Rh at the Zr position (RhZr) in scheelite zirconium germanate (1 of 8 replaced) was studied in SCAN+rVV10 (remark: doubtful: it includes the strain energy of another functional's geometry), where its substitution energy equals 11.42 eV.
Within HSE06, Sb at the Te position (SbTe) in rhombohedral silver bismuth telluride (space group R-3m) (1 of 14 replaced) (remark: doubtful: it includes the strain energy of another functional's geometry) is found to have a substitution energy of 0.97 eV.
Within HSE06, C at the As position (CAs) (next to 2 Al and 2 Ga) in monoclinic Ga5Al3As2Sb6 (space group Pm) (1 of 4 replaced) is found to have a substitution energy of 3.14 eV.
S at the Te position (STe) in hexagonal Sc2TeSe (space group P63/mmc) (1 of 8 replaced) was studied in SevenNet-0 (machine-learned potential), where its substitution energy equals -0.93 eV.
Within MACE-MPA-0 (machine-learned potential), Ge at the Bi position (GeBi) (next to 8 Bi and 4 Sr) in tetragonal SrCaBi6 (space group P4/mmm) (1 of 24 replaced) is found to have a substitution energy of 0.49 eV.
Within r²SCAN+rVV10, Si at the Ge position (SiGe) (next to 1 Ge and 4 Rh) in orthorhombic Y2IrRh3Ge4 (space group C222) (1 of 12 replaced) is found to have a substitution energy of -0.60 eV.
Within SevenNet-0 (machine-learned potential), Co substituting for Cr in CrPt2Pd (space group P4/mmm) (1 in 8) is found to have a substitution energy of 0.59 eV.
Within HSE06, S at the N position (SN) (site 2 of 3) in trigonal Hf3Zr2TiN6 (space group P-3m1) (1 of 24 replaced) (remark: doubtful: it includes the strain energy of another functional's geometry) is found to have a substitution energy of 2.63 eV.